Crystal	Symmetry	Method	Remark	Result
intermetallic CaMg4Zn2	No. 166	r²SCAN	-	permittivity at 633 nm (ε1) -19; permittivity at 633 nm (ε2) 16
Na2CrSbTe4	No. 10	r²SCAN+rVV10	-	site moments (Cr) 3.25 μB
lithium strontium molybdenum oxide Li3Sr2MoO6	No. 12	r²SCAN+U	-	mean electron effective mass 28.00 m_e
Tl5I2Cl3	C2/m	r²SCAN with spin–orbit coupling	-	valence spin splitting 0.00 meV; valence spin splitting coefficient α 0.00 eV Å; conduction spin splitting 0.00 meV; conduction spin splitting coefficient α 0.00 eV Å
strontium manganese oxide Sr3Mn2O6	No. 139	r²SCAN+U	-	distance to the next valence band of its spin 0.00 eV
titanium zinc carbide Ti3Zn3C	No. 227	r²SCAN	-	bulk modulus 141 GPa
manganese aluminum silicide MnAlSi	No. 129	r²SCAN	-	nearest neighbours (Mn–Si) 2.45 Å; nearest neighbours (Al–Si) 2.47 Å
Er7C2NI12	No. 2	r²SCAN+rVV10 shifted to the HSE06 gap	4f levels left out	calculated onset above band gap 1.18 eV; onset of direct absorption at 10 per μm 3.13 eV; direct absorption at 589 nm 0.12 per μm; efficiency of an ideal solar cell 0.5 μm thick by direct absorption 3.9 %
intermetallic Ba3Mg4Ga4	No. 71	r²SCAN	-	unscreened plasma energy of free electrons 2.39 eV; least unscreened plasma energy over polarisations 1.88 eV; lowest plasmon 10.98 eV; sunlight absorbed by an opaque piece 44 %; daylight through a 10 nm film 20 %; width of hyperbolic range 0.00 eV
Na2AgICl6	No. 1	r²SCAN+rVV10	-	volume 27 Å³/atom
intermetallic SrLa2Pt	No. 160	r²SCAN	-	unscreened plasma energy of free electrons 1.98 eV; least unscreened plasma energy over polarisations 1.70 eV; lowest plasmon 7.19 eV; plasmonic quality −ε1/ε2 at 633 nm 0.53; sunlight absorbed by an opaque piece 43 %; daylight through a 10 nm film 42 %
intermetallic Y2CuIn8	No. 123	r²SCAN	-	interband ε2 (3 eV) 11; interband ε2 (5 eV) 5.6
potassium nickel palladium fluoride K2NiPd3F12	No. 1	r²SCAN+U	-	energy above hull 59 meV/atom; density 3.77 g/cm³
bismuth molybdenum oxide Bi2MoO6	No. 61	r²SCAN	-	quadrupole coupling size (Mo) 7.92 MHz; highest NQR line (Mo) 2.25 MHz
BaPt5Ga2	Immm	r²SCAN	-	mean interband ε2 from 800 to 2500 nm 28
KIn(BF4)2	No. 147	r²SCAN	-	mean Bader basin volume (K) 19.8 Å³; mean Bader basin volume (In) 29.0 Å³; mean Bader basin volume (B) 1.0 Å³; mean Bader basin volume (F) 16.3 Å³
intermetallic GaSn	No. 221	r²SCAN	-	unscreened plasma energy of free electrons 11.62 eV; lowest plasmon 13.46 eV; plasmonic quality −ε1/ε2 at 633 nm 1.8; sunlight absorbed by an opaque piece 9 %; daylight through a 10 nm film 9 %; mean interband ε2 from 800 to 2500 nm 43
intermetallic La5PtAu2	No. 55	r²SCAN	-	electrons per atom (filled shells, Au 5d) 9.5; band centre from the Fermi level (filled shells, Au 5d) -4.88 eV
intermetallic Ba2Au4SnBi3	No. 115	r²SCAN+rVV10	-	field gradient Vzz (Ba) -1.18 ×10²¹ V/m²; field gradient's asymmetry (Ba) 0.32; quadrupole coupling size (Ba) 6.75 MHz; highest NQR line (Ba) 3.43 MHz; field gradient Vzz (Sn) -14.2 ×10²¹ V/m²; field gradient's asymmetry (Sn) 0.00
cesium silver gold antimonide Cs4AgAuSb2	No. 12	r²SCAN with spin–orbit coupling	-	r2SCAN gap with the coupling 1.28 eV
Ca2SnGe2	P4/mbm	r²SCAN	-	shear modulus 28.3 GPa; Young's modulus 71.2 GPa; Poisson ratio 0.26; density 4.66 g/cm³; hydrostatic bulk modulus 49.6 GPa; universal anisotropy index 0.64
K2UTaO6	Fm-3m	r²SCAN+U shifted to the HSE06 gap	-	onset of direct absorption at 10 per μm 4.94 eV; direct absorption at 589 nm 0.00 per μm; efficiency of an ideal solar cell 0.5 μm thick by direct absorption 0.0 %
intermetallic ZrPd9In2	No. 123	r²SCAN	-	mean Bader charge (Zr) 1.83 e; mean Bader charge (Pd) -0.39 e; mean Bader charge (In) 0.83 e
RbK2PdF6	P21/c	HSE06	-	calculated least direct gap 2.85 eV
MgSn(AsO4)2	No. 12	r²SCAN	-	hole mass (along b) 0.92 m_e; hole mass (at 2° from the normal to the bc plane) 6.5 m_e
Ba8Rh2Ir	C2/m	r²SCAN+rVV10	-	formation energy -0.1 eV/atom
Li2NiH6	Fm-3m	r²SCAN	-	formation energy -0.3 eV/atom
niobium tin antimonide Nb6SnSb	No. 38	r²SCAN	-	field gradient Vzz (Sn) 1.65 ×10²¹ V/m²; field gradient's asymmetry (Sn) 0.72; field gradient Vzz (Sb) 3.94 ×10²¹ V/m²; field gradient's asymmetry (Sb) 0.25; quadrupole coupling size (Sb) 51.7 MHz; highest NQR line (Sb) 15.3 MHz
Fe5Ni4	I4/mmm	r²SCAN	-	interband ε2 (3 eV) 15; interband ε2 (5 eV) 5.7
CaMgPtGa	C2/m	r²SCAN	-	width of hyperbolic range 0.00 eV; mean interband ε2 from 800 to 2500 nm 36
intermetallic Y4CuGa	No. 15	r²SCAN	-	quadrupole coupling size (Ga) 27.6 MHz; highest NQR line (Ga) 13.8 MHz
FeAl2	Fd-3m	r²SCAN	-	field gradient Vzz (Fe) -0.18 ×10²¹ V/m²; field gradient's asymmetry (Fe) 0.00